We ran DFT (r2SCAN) on Pr3ReO7 in Cmcm, orthorhombic and found that its G is 69.4 GPa, its Young's modulus (Y) is 179 GPa, its lateral contraction ratio ν is 0.29, its crystal density is 7.57 g/cm3, its bulk modulus B is 134 GPa and its universal elastic anisotropy (AU) is 0.32.
We ran r2SCAN+U+rVV10 on MnSn2I6 in P-31m, trigonal and found that its G is 7.7 GPa, its Young's modulus (Y) is 19.9 GPa, its lateral contraction ratio ν is 0.29, its crystal density is 5.01 g/cm3, its bulk modulus B is 15.0 GPa and its universal elastic anisotropy (AU) is 1.5.
We ran DFT (r2SCAN) on Y2ZrIr3 in P63/mmc, hexagonal and found that its G is 46.8 GPa, its Young's modulus (Y) is 128 GPa, its lateral contraction ratio ν is 0.37, its crystal density is 12 g/cm3, its bulk modulus B is 161 GPa and its universal elastic anisotropy (AU) is 3.0.
When PbZr3O8 in I-42m is calculated with DFT (r2SCAN), the G is 46.8 GPa, the Young's modulus (Y) is 129 GPa, the lateral contraction ratio ν is 0.38, the crystal density is 7.18 g/cm3, the bulk modulus B is 172 GPa and the universal elastic anisotropy (AU) is 6.3.
We ran DFT (r2SCAN) on Ca2CuSi in P21/m, monoclinic and found that its G is 26.7 GPa, its Young's modulus (Y) is 66.2 GPa, its lateral contraction ratio ν is 0.24, its crystal density is 2.95 g/cm3, its bulk modulus B is 40.9 GPa and its universal elastic anisotropy (AU) is 0.91.
When Lu6Si4O17 in P2/c, monoclinic is calculated with DFT (r2SCAN), the G is 63.3 GPa, the Young's modulus (Y) is 164 GPa, the lateral contraction ratio ν is 0.29, the crystal density is 6.94 g/cm3, the bulk modulus B is 130 GPa and the universal elastic anisotropy (AU) is 0.67.
When CaLaNi6Pd2B2 in P6/mmm, hexagonal is calculated with DFT (r2SCAN), the G is 66.5 GPa, the Young's modulus (Y) is 174 GPa, the lateral contraction ratio ν is 0.31, the crystal density is 7.92 g/cm3, the bulk modulus B is 150 GPa and the universal elastic anisotropy (AU) is 0.14.
When Mg6RhPd2 in P-3m1, trigonal is calculated with DFT (r2SCAN), the G is 27.0 GPa, the Young's modulus (Y) is 72.4 GPa, the lateral contraction ratio ν is 0.34, the crystal density is 4.98 g/cm3, the bulk modulus B is 75.1 GPa and the universal elastic anisotropy (AU) is 4.4.
When SbSe2 in R-3m, rhombohedral is calculated with r2SCAN+rVV10, the G is 13.4 GPa, the Young's modulus (Y) is 35.4 GPa, the lateral contraction ratio ν is 0.32, the crystal density is 5.80 g/cm3, the bulk modulus B is 27.0 GPa and the universal elastic anisotropy (AU) is 2.3.
We ran DFT (r2SCAN) on Y2CoIn in P4/mmm, tetragonal and found that its G is 42.2 GPa, its Young's modulus (Y) is 105 GPa, its lateral contraction ratio ν is 0.24, its crystal density is 6.29 g/cm3, its bulk modulus B is 68.0 GPa and its universal elastic anisotropy (AU) is 0.41.
We ran DFT (r2SCAN) on BaSc2Ge3O10 in P21/m, monoclinic and found that its G is 46.8 GPa, its Young's modulus (Y) is 120 GPa, its lateral contraction ratio ν is 0.29, its crystal density is 4.73 g/cm3, its bulk modulus B is 88.3 GPa and its universal elastic anisotropy (AU) is 0.87.
We ran r2SCAN+U on LaMnF7 in P21/c and found that its G is 25.1 GPa, its Young's modulus (Y) is 63.0 GPa, its lateral contraction ratio ν is 0.25, its crystal density is 4.11 g/cm3, its bulk modulus B is 38.0 GPa and its universal elastic anisotropy (AU) is 3.6.